Crystal & Symmetry & Theory & Result \\
\hline
monoclinic Ga$_{2}$Pt$_{8}$Sb & C2/m, monoclinic & DFT (r2SCAN) & formation energy -0.36 eV per atom \\
Ta5Se2 & I4/mmm & r2SCAN+rVV10 & reflectance trough wavelength 410 nm; reflectivity at the dip wavelength 38 % \\